Computed values

Ta-site In (In$_{\mathrm{Ta}}$) in Ta$_{5}$N$_{6}$ in P6$_{3}$/mcm, #193 (lowest-energy inequivalent site) was studied in RPBE on r²SCAN geometries (remark: not checked against measurements), where its solution energy (against bulk In and bulk Ta) equals 3.45 eV.
B trapped at a vacancy of Al in Ti2AlN in P63/mmc (B next to 6 Al and 6 Ti, including the vacancy's formation, B taken from B2H6 with release of H2, removed Al referred to the pure element) was studied in r2SCAN (remark: not checked against measurements), where its solution energy (without zero-point energy) equals 2.44 eV and its solution energy (with zero-point energy) equals 2.03 eV.
A F interstitial defect (F$_{\mathrm{i}}$) in PtAl$_{2}$ in Fm$\bar{3}$m, #225 (ground-state interstitial configuration, 2 Al nearest neighbours of F, Pt host atoms displaced from ideal positions, HF source with H$_{2}$ by-product) was studied in PBEsol on rescaled r²SCAN geometries (remark: not checked against measurements; the lowest interstitial has a host atom off its site, which may take a high barrier to reach; in the undisturbed crystal it would dissolve less, bind to vacancies more strongly and perhaps move faster), where its solution energy (without zero-point energy) equals 0.61 eV and its solution energy (with zero-point energy from r2SCAN) equals 0.54 eV.
Within r2SCAN, Mn substituting for C in cubic ZrC (zirconium carbide) in Fm-3m, #225 (remark: not checked against measurements) is found to have a solution energy (against bulk Mn and diamond) of 5.76 eV.
Nb-site K (K$_{\mathrm{Nb}}$) in NbB$_{2}$ in P6/mmm, #191 was studied in RPBE on r²SCAN geometries (remark: not checked against measurements), where its solution energy (against bulk K and bulk Nb) equals 5.62 eV.
Within optB86b-vdW on r²SCAN geometries, a substitutional Sb atom (Sb$_{\mathrm{Cu}}$) in Cu in Fm$\bar{3}$m, #225 (remark: not checked against measurements) is found to have a solution energy (against bulk Sb) of 0.79 eV.
Within PBEsol on rescaled r²SCAN geometries, B trapped at a vacancy of Ti in Ti2CN in I41/amd (B next to 1 N and 2 C, including the vacancy's formation, B taken from B2H6 with release of H2, removed Ti referred to the pure element) (remark: not checked against measurements) is found to have a solution energy (without zero-point energy) of 5.06 eV and a solution energy (with zero-point energy from r2SCAN) of 4.75 eV.
an extra Ni atom in borophosphosilicate glass at a 3:2:14 ratio of B to P to Si (charge state q = +2, electron chemical potential at midgap, average over the cells' most stable sites) was studied in r2SCAN (remark: not checked against measurements; the glass is a bond-switching model), where its solution energy (against bulk Ni) equals 3.18 eV and its solution energy (against a free Ni atom) equals -1.41 eV.
Within optB86b-vdW on r²SCAN geometries, Ti-site Cd (Cd$_{\mathrm{Ti}}$) in TiSi in Pnma, #62 (rich limits from the elemental reference phases or the onset of spontaneous vacancy formation, neglecting secondary compound phases) (remark: not checked against measurements) is found to have a solution energy (Ti-rich, Cd from bulk Cd) of 3.77 eV and a solution energy (Si-rich, Cd from bulk Cd) of 2.23 eV.
Within optB86b-vdW on r²SCAN geometries, Sc-site Si (Si$_{\mathrm{Sc}}$) in ScAl in Pm$\bar{3}$m, #221 (remark: not checked against measurements; may not be converged with the cell's size) is found to have a solution energy (against bulk Si and bulk Sc) of 1.40 eV.
Within r2SCAN, an interstitial Sr atom in organosilicate glass (SiCOH) with one methyl per three Si atoms (charge state q = +2, electron chemical potential at midgap, average over the cells' most stable sites) (remark: not checked against measurements; the glass is a bond-switching model) is found to have a solution energy (against bulk Sr) of -1.63 eV and a solution energy (against a free Sr atom) of -3.46 eV.
an Nb atom inserted into amorphous Ni$_{60}$Nb$_{40}$ (largest-void insertion with ionic relaxation, mean of the per-site values) was studied in r2SCAN (remark: not checked against measurements; a learned potential made the glass), where its solution energy (against bulk Nb) equals 0.69 eV and its solution energy at the easiest hop's saddle (against bulk Nb) equals 2.12 eV.
Ge on N's site in Nb4N3 in I4/mmm (the lowest of the inequivalent sites, rich limits set by the pure elements or spontaneous vacancies, ignoring other compounds) was studied in r2SCAN (remark: not checked against measurements), where its solution energy (Nb-rich, Ge from bulk Ge) equals 3.45 eV and its solution energy (N-rich, Ge from bulk Ge) equals 5.62 eV.
Within RPBE on r²SCAN geometries, Rh on Nb's site in Nb in Im-3m (remark: not checked against measurements) is found to have a solution energy (against bulk Rh) of -1.26 eV.
an Ga atom inserted into amorphous Ti$_{38}$B$_{25}$N$_{37}$ (largest-void insertion with ionic relaxation, mean of the per-site values) was studied in PBEsol on r²SCAN geometries (remark: not checked against measurements; a learned potential made the glass), where its solution energy (against bulk Ga) equals 0.70 eV.
Within r²SCAN+rVV10 on r²SCAN geometries, an extra Ir atom in amorphous phosphosilicate with eight Si per P (charge state q = +1, electron chemical potential at midgap, average over the cells' most stable sites) (remark: not checked against measurements; the glass is a bond-switching model) is found to have a solution energy (against bulk Ir) of 5.22 eV and a solution energy (against a free Ir atom) of -2.36 eV.
Within optB86b-vdW on r²SCAN geometries, Bi substituting for Al in cubic Al3Sc (scandium trialuminide) in Pm-3m, #221 (remark: not checked against measurements) is found to have a solution energy (against bulk Bi and bulk Al) of 1.65 eV.
Within RPBE on r²SCAN geometries, Ta-site Sb (Sb$_{\mathrm{Ta}}$) in Ta$_{4}$N$_{5}$ in I4/m, #87 (rich limits from the elemental reference phases or the onset of spontaneous vacancy formation, neglecting secondary compound phases) (remark: not checked against measurements) is found to have a solution energy (Ta-rich, Sb from bulk Sb) of 6.47 eV and a solution energy (N-rich, Sb from bulk Sb) of 4.70 eV.
Bi on Al's site in CuAl2 in I4/mcm (rich limits set by the pure elements or spontaneous vacancies, ignoring other compounds) was studied in RPBE on r²SCAN geometries (remark: not checked against measurements), where its solution energy (Cu-rich, Bi from bulk Bi) equals 1.09 eV and its solution energy (Al-rich, Bi from bulk Bi) equals 1.32 eV.
Within PBEsol on r²SCAN geometries, an extra Y atom in hydrogenated amorphous carbon (a-C:H) with 36% H (charge +2, Fermi level at mid-gap, mean over cells' lowest sites) (remark: not checked against measurements; the glass is a bond-switching model; charge or spin leaves the guest in some cells; the glass settled further in some cells) is found to have a solution energy (against bulk Y) of 1.57 eV and a solution energy (against a free Y atom) of -3.05 eV.
Within PBEsol on r²SCAN geometries, W-site Cr (Cr$_{\mathrm{W}}$) in WC in P$\bar{6}$m2, #187 (remark: not checked against measurements) is found to have a solution energy (against bulk Cr and bulk W) of 0.74 eV.
Within r2SCAN, interstitial Mg in a-C:H (36 at.% H) (charge state q = +2, electron chemical potential at midgap, average over the cells' most stable sites) (remark: not checked against measurements; the glass is a bond-switching model; charge or spin leaves the guest in some cells) is found to have a solution energy (against bulk Mg) of 3.25 eV and a solution energy (against a free Mg atom) of 1.54 eV.
Sn on Re's site in Re in P63/mmc was studied in r2SCAN (remark: not checked against measurements), where its solution energy (against bulk Sn) equals 1.22 eV.
an Rh atom inserted into amorphous LaAlO$_{3}$ (charge state q = +3, electron chemical potential at midgap, average over the cells' most stable sites) was studied in HSE06 on r²SCAN geometries (remark: not checked against measurements; a learned potential made the glass), where its solution energy (against a free Rh atom) equals -1.58 eV.
Within RPBE on rescaled r²SCAN geometries, one Cl atom captured by the Ti monovacancy in Ti$_{2}$N in P4$_{2}$/mnm, #136 (relative to the vacancy-free host, Cl adjacent to 5 Ti and 4 N, HCl as Cl source and H$_{2}$ as by-product, pure Ti as reservoir for the removed Ti) (remark: not checked against measurements) is found to have a solution energy (without zero-point energy) of 4.05 eV and a solution energy (with zero-point energy from r2SCAN) of 4.06 eV.
One F atom captured by the N monovacancy in VN in P$\bar{6}$m2, #187 (F adjacent to 6 V and 8 N, including the cost of creating the N vacancy, relative to gas-phase F$_{2}$ and pure nitrogen) was studied in PBEsol on rescaled r²SCAN geometries (remark: not checked against measurements), where its solution energy (without zero-point energy) equals 0.73 eV and its solution energy (with zero-point energy from r2SCAN) equals 0.78 eV.
Si-site Al (Al$_{\mathrm{Si}}$) in NiSi$_{2}$ in Fm$\bar{3}$m, #225 (rich limits from the elemental reference phases or the onset of spontaneous vacancy formation, neglecting secondary compound phases) was studied in PBEsol on r²SCAN geometries (remark: not checked against measurements), where its solution energy (Ni-rich, Al from bulk Al) equals -1.29 eV and its solution energy (Si-rich, Al from bulk Al) equals -0.62 eV.
Within RPBE on rescaled r²SCAN geometries, Ar trapped at a vacancy of Ti in TiAl3 in I4/mmm (Ar next to 12 Al, including the vacancy's formation, Ar taken from Ar gas, removed Ti referred to the pure element) (remark: not checked against measurements) is found to have a solution energy (without zero-point energy) of 7.37 eV and a solution energy (with zero-point energy from r2SCAN) of 7.41 eV.
Hf-site Mo (Mo$_{\mathrm{Hf}}$) in HfB$_{2}$ in P6/mmm, #191 (rich limits from the elemental reference phases or the onset of spontaneous vacancy formation, neglecting secondary compound phases) was studied in PBEsol on r²SCAN geometries (remark: not checked against measurements; may not be converged with the cell's size), where its solution energy (Hf-rich, Mo from bulk Mo) equals 2.40 eV and its solution energy (B-rich, Mo from bulk Mo) equals -0.84 eV.
Pd on C's site in TiC in Fm-3m was studied in r2SCAN (remark: not checked against measurements), where its solution energy (against bulk Pd and diamond) equals 4.47 eV.
One Ne atom in ZrSiO$_{4}$ with an amorphous structure (guest in the most stable position of one cell, its centre 2.52 Å from the nearest atom of the empty glass, nearest guest–host pair Ne–O at 2.59 Å) was studied in r²SCAN+rVV10 (remark: not checked against measurements; a learned potential made the glass), where its solution energy (from the free gas, negative if bound) equals -0.03 eV and its zero-point correction to the solution energy equals 0.02 eV.
A F interstitial defect (F$_{\mathrm{i}}$) in Pd in Fm$\bar{3}$m, #225 (ground-state site, F–Pd coordination number 4, fluorine uptake from HF with H$_{2}$ evolution) was studied in PBEsol on rescaled r²SCAN geometries (remark: not checked against measurements; run without spin, though r2SCAN would give the crystal moments), where its solution energy (without zero-point energy) equals 4.50 eV and its solution energy (with zero-point energy from r2SCAN) equals 4.45 eV.